Li₂ScTa (No. 25) / DFT-PBEsol / volume: 19 A^3/atom
TaNbCN (No. 8) / MACE-MPA-0 (machine-learned potential) / volume: 11 A^3/atom